Simulation summary

Formula, Case, Theory, Remark, Result
the reaction Al(C2H5)3* → Al(C2H5)2* + C2H5* on Al-terminated θ-CuAl2(001) precovered with 1.1 acac per nm², "1.83 nm² cell, acac: acetylacetonate", harmonic transition-state theory on r²SCAN+rVV10//rev-vdW-DF2, "the same calculation in rev-vdW-DF2 missed its lab check on clean surfaces' barriers; the surface itself rearranges; it may split as it lands; may be too fast, as any rise to the separated fragments isn't counted", log10 of the forward rate constant in s⁻¹ (200 °C) 9.2; log10 of the forward rate constant in s⁻¹ (300 °C) 9.8; log10 of the forward rate constant in s⁻¹ (400 °C) 10.3
the reaction HfNBr* → HfN* + Br* on Hf/N-terminated HfN(100), -, harmonic transition-state theory on optB88-vdW//rev-vdW-DF2, the same calculation in rev-vdW-DF2 missed its lab check on barriers; the program warned about an electronic state, "log10 of the forward rate constant in s⁻¹ (200 °C) 7.0; log10 of the forward rate constant in s⁻¹ (300 °C) 7.9; log10 of the forward rate constant in s⁻¹ (400 °C) 8.6; log10 of the backward rate constant in s⁻¹ (300 °C, per site at unit coverages) 10.7"
reaction Ru(cymene)* + O* → Ru(cyclo[C(CH(CH3)2)CHCHC(CH2)CHCH])* + OH* on Ru(0001), cymene: p-cymene, harmonic transition-state theory on optB88-vdW//rev-vdW-DF2, "the same calculation in rev-vdW-DF2 missed its lab check on barriers; no saddle, and the path may rise further", "log10 of the forward rate constant in s⁻¹ (200 °C, per site at unit coverages) -2.1; log10 of the forward rate constant in s⁻¹ (300 °C, per site at unit coverages) 0.4; log10 of the forward rate constant in s⁻¹ (400 °C, per site at unit coverages) 2.2; log10 of the backward rate constant in s⁻¹ (300 °C, per site at unit coverages) 4.2"
the reaction Co(tmeda)Cl2* → Co(CH3N(CH2)CH2CH2N(CH3)CH3)Cl2* + H* on Si-terminated CoSi2(111), tmeda: tetramethylethylenediamine, harmonic transition-state theory on r²SCAN+rVV10//rev-vdW-DF2, the same calculation in rev-vdW-DF2 missed its lab check on barriers, "log10 of the forward rate constant in s⁻¹ (200 °C) 4.2; log10 of the forward rate constant in s⁻¹ (300 °C) 5.7; log10 of the forward rate constant in s⁻¹ (400 °C) 6.7; log10 of the backward rate constant in s⁻¹ (300 °C, per site at unit coverages) 7.3; log10 of the reaction probability per collision from the gas (300 °C) 0.0"
the reaction RhH(PF3)4* → Rh(PF3)4* + H* on Al/Rh-terminated RhAl(110), -, harmonic transition-state theory on r²SCAN+rVV10//rev-vdW-DF2, the same calculation in rev-vdW-DF2 missed its lab check on barriers; further bonds break past the saddle, "log10 of the forward rate constant in s⁻¹ (200 °C) 12.5; log10 of the forward rate constant in s⁻¹ (300 °C) 12.5; log10 of the forward rate constant in s⁻¹ (400 °C) 12.5; log10 of the backward rate constant in s⁻¹ (300 °C, per site at unit coverages) -2.2; log10 of the reaction probability per collision from the gas (300 °C) -0.1"
SiCl2F* → SiCl2* + F* step on the Si-terminated PtSi(011) slab (axes b < a < c), -, harmonic transition-state theory on r²SCAN+rVV10//rev-vdW-DF2, the same calculation in rev-vdW-DF2 missed its lab check on barriers, "log10 of the forward rate constant in s⁻¹ (200 °C) 4.7; log10 of the forward rate constant in s⁻¹ (300 °C) 6.1; log10 of the forward rate constant in s⁻¹ (400 °C) 7.1; log10 of the backward rate constant in s⁻¹ (300 °C, per site at unit coverages) 4.2"
the reaction Rh(CH2CHCH2)2* + O* → Rh(CH2CHCH2)* + CH2CH(CH2)O* on Rh(211), -, harmonic transition-state theory on optB88-vdW//rev-vdW-DF2, "the same calculation in rev-vdW-DF2 missed its lab check on barriers; the path may rise further; a much lower path may exist; only an estimate, as no saddle converged", "log10 of the forward rate constant in s⁻¹ (200 °C, per site at unit coverages) -13.2; log10 of the forward rate constant in s⁻¹ (300 °C, per site at unit coverages) -8.6; log10 of the forward rate constant in s⁻¹ (400 °C, per site at unit coverages) -5.4; log10 of the backward rate constant in s⁻¹ (300 °C, per site at unit coverages) -0.3"
reaction Mo(Cp)* → Mo* + (Cp)* on Si-terminated tetragonal MoSi2(112), -, harmonic transition-state theory on RPBE//rev-vdW-DF2, a much lower path may exist, log10 of the forward rate constant in s⁻¹ (200 °C) -18.1; log10 of the forward rate constant in s⁻¹ (300 °C) -12.6; log10 of the forward rate constant in s⁻¹ (400 °C) -8.8
AlH2F* → AlHF* + H* on Al/Ir-terminated IrAl(110), -, harmonic transition-state theory on RPBE//rev-vdW-DF2, a bond is so stretched that an adsorbate may be little more than its pieces, "log10 of the forward rate constant in s⁻¹ (200 °C) 12.9; log10 of the forward rate constant in s⁻¹ (300 °C) 13.0; log10 of the forward rate constant in s⁻¹ (400 °C) 13.1; log10 of the backward rate constant in s⁻¹ (300 °C, per site at unit coverages) 10.1"
the reaction MoO2Cl2* → MoOCl2* + O* on Mo(110) precovered with 10.7 O per nm², 1.12 nm² cell, harmonic transition-state theory on r²SCAN+rVV10//rev-vdW-DF2, "the same calculation in rev-vdW-DF2 missed its lab check on clean surfaces' barriers; the layer rearranges into a higher form than its reference, and a lower one may exist; an adsorbed state may be short-lived; it may split as it lands; the layer has a lower arrangement that the search missed; the barrier may be far too high, as the path may not begin at the reactant's lowest pose; may be too fast, as any rise to the separated fragments isn't counted", log10 of the forward rate constant in s⁻¹ (200 °C) 3.1; log10 of the forward rate constant in s⁻¹ (300 °C) 4.8; log10 of the forward rate constant in s⁻¹ (400 °C) 6.0
decomposition of adsorbed SiH3Cl to adsorbed SiH2Cl and adsorbed H on silicon-terminated TiSi(210) (indexed with b < c < a), -, harmonic transition-state theory on r²SCAN+rVV10//rev-vdW-DF2, the same calculation in rev-vdW-DF2 missed its lab check on barriers, "log10 of the forward rate constant in s⁻¹ (200 °C) 12.0; log10 of the forward rate constant in s⁻¹ (300 °C) 12.3; log10 of the forward rate constant in s⁻¹ (400 °C) 12.5; log10 of the backward rate constant in s⁻¹ (300 °C, per site at unit coverages) 12.0; log10 of the reaction probability per collision from the gas (300 °C) 0.0"
reaction Co(acac)* → Co(CH3C(O)CHC(CH2)O)* + H* on Co/Si-terminated CoSi(100), acac: acetylacetonate, harmonic transition-state theory on r²SCAN+rVV10//rev-vdW-DF2, the same calculation in rev-vdW-DF2 missed its lab check on barriers; the energy of spin polarization is rev-vdW-DF2's; the slab's lower magnetic state isn't used, "log10 of the forward rate constant in s⁻¹ (200 °C) 5.4; log10 of the forward rate constant in s⁻¹ (300 °C) 6.7; log10 of the forward rate constant in s⁻¹ (400 °C) 7.5; log10 of the backward rate constant in s⁻¹ (300 °C, per site at unit coverages) 6.7"
TiCl4(a) → TiCl3(a) + Cl(a) on Si-terminated C54-TiSi2(111) with 8.8 atoms/nm² of predeposited Si, slab area 1.36 × 10⁻¹⁴ cm² per cell, harmonic transition-state theory on r²SCAN+rVV10//rev-vdW-DF2, "the same calculation in rev-vdW-DF2 missed its lab check on clean surfaces' barriers; may be too fast, as any rise to the separated fragments isn't counted", log10 of the forward rate constant in s⁻¹ (200 °C) 8.8; log10 of the forward rate constant in s⁻¹ (300 °C) 9.4; log10 of the forward rate constant in s⁻¹ (400 °C) 9.7; log10 of the reaction probability per collision from the gas (300 °C) -2.2
the reaction Ir(CH2CHCH2)(CO)3* → Ir(CH2CCH2)(CO)3* + H* on Ir(211), -, harmonic transition-state theory on r²SCAN+rVV10//rev-vdW-DF2, the same calculation in rev-vdW-DF2 missed its lab check on barriers; it probably has a faster way to split, "log10 of the forward rate constant in s⁻¹ (200 °C) 13.0; log10 of the forward rate constant in s⁻¹ (300 °C) 13.1; log10 of the forward rate constant in s⁻¹ (400 °C) 13.1; log10 of the backward rate constant in s⁻¹ (300 °C, per site at unit coverages) 1.5; log10 of the reaction probability per collision from the gas (300 °C) 0.0"
the reaction CHCHCHCHCHO* + O* → CHCHCHCCHO* + OH* on Cu(111), -, harmonic transition-state theory on rev-vdW-DF2, this method missed its lab check on barriers, "log10 of the forward rate constant in s⁻¹ (200 °C, per site at unit coverages) 4.5; log10 of the forward rate constant in s⁻¹ (300 °C, per site at unit coverages) 6.1; log10 of the forward rate constant in s⁻¹ (400 °C, per site at unit coverages) 7.1; log10 of the backward rate constant in s⁻¹ (300 °C, per site at unit coverages) 4.9"
the reaction CHNH* → CH* + NH* on Pt(111), -, harmonic transition-state theory on RPBE//rev-vdW-DF2, -, "log10 of the forward rate constant in s⁻¹ (200 °C) -7.2; log10 of the forward rate constant in s⁻¹ (300 °C) -3.7; log10 of the forward rate constant in s⁻¹ (400 °C) -1.3; log10 of the backward rate constant in s⁻¹ (300 °C, per site at unit coverages) -5.1"